Calculated properties

tetragonal vanadium nitride (VN) [P4/nmm] by PET-MAD-S 1.6 (machine-learned potential) -> energy relative to the rock-salt phase -24.72 meV/atom